DFT results

Ti2RhCo5 (I4/mmm), Al substituting for Co (next to 8 Co and 4 Ti), 1 in 20 by GGA-PBEsol => N(E) within ~0.4 eV of EF 1.245 states/eV per atom, spin polarization P close to the Fermi level -9.35 %, largest local spin magnetic moment μ_spin 0.400 Bohr magnetons
SrInB2O6 (R-3), Pb substituting for In, 1 in 4 by GGA-PBEsol => N(E) within ~0.4 eV of EF 0.426 states/eV per atom
B₅Fe₁₂Si (Immm), B_{Fe} (q = 0) defect (3-fold site), 36-atom supercell by r²SCAN => N(E) within ~0.4 eV of EF 0.544 states/eV per atom, spin polarization P close to the Fermi level -32.53 %, M_tot per cell 52.05 Bohr magnetons, largest local spin magnetic moment μ_spin 2.729 Bohr magnetons
PtB (platinum monoboride) (R3̄m), Cl_{B} defect, 1 of 14 replaced by HSE => N(E) within ~0.4 eV of EF 0.167 states/eV per atom
Ag₃Ni₂O₆Pt (C2/m) by r²SCAN => N(E) within ~0.4 eV of EF 0.328 states/eV per atom, spin polarization P close to the Fermi level 89.44 %, largest local spin magnetic moment μ_spin 1.373 Bohr magnetons
Ga₂NTi₃ (P4₁32) by SOGGA => N(E) within ~0.4 eV of EF 0.706 states/eV per atom
AlFe₂Hf (P4/mmm) by BEEF-vdW => N(E) within ~0.4 eV of EF 1.012 states/eV per atom, spin polarization P close to the Fermi level -49.13 %, Hill-averaged shear modulus GH 87.52 GPa, isotropic Young's modulus in the Voigt–Reuss–Hill (VRH) scheme 223.0 GPa, c11 279.1 GPa, c12 110.5 GPa
Hf5Ta2C7 (C2/m), neutral C vacancy (site 1 of 4), 42-atom cell by r²SCAN => N(E) within ~0.4 eV of EF 0.218 states/eV per atom
Nb₂S₇TeW₂ (P3m1), Sc_{W} defect (site 2 of 2), 1 of 6 replaced by rVV10 => N(E) within ~0.4 eV of EF 0.556 states/eV per atom
IrSiTa (P2₁/m) by r²SCAN => N(E) within ~0.4 eV of EF 0.351 states/eV per atom
BaGa₄Zn₃ (P4/mmm) by r²SCAN+SOC (remark: doubtful) => N(E) within ~0.4 eV of EF 0.352 states/eV per atom
Au₄Ca₃La (Im3̄m) by r²SCAN-L => N(E) within ~0.4 eV of EF 0.684 states/eV per atom